DFT results

Within r²SCAN, an In atom (with a share of the trapped electrons; neighbours O at 2.14, 2.20, 2.30 and 2.36 Å; nearest metal In at 2.93 Å; 2.85 Å from the defect) at interstitial H (charge -1; as a hydroxyl; nearest metals Ga at 2.5 Å, In at 2.7 Å, In at 2.9 Å, In at 2.9 Å and Zn at 3.0 Å) in amorphous-phase InGaZnO<sub>4</sub> (remark: not checked against measurements; a learned potential made the glass; it may ionize in a larger cell; metals trap two of the electrons, and in HSE06 such forms are almost never as stable as charge +1; includes a lasting rearrangement of the glass; without the cell's charged background, about 0.2 eV higher per unit of positive charge; with the core hole its sign may differ) is found to have an In 1s binding energy shift in the initial-state approximation, relative to the In mean in the pristine film of 0.26 eV and an initial-state indium 1s core-electron binding energy minus that of the same atom without the defect of 0.16 eV.